Q: What does a collision-limit estimate on PBE0-D3(BJ) with Lindemann falloff give for the gas-phase reaction Al(CH3CH(CH2)CH3)2(iPr-amd) → Al(CH3CH(CH2)CH3)2 + iPr-amd (iPr-amd: N,N'-diisopropylacetamidinate) (remark: not checked against measurements)?
A: The log k upper limit (base 10, k in s⁻¹) at 300 °C and 100 Pa N2 is -23.6.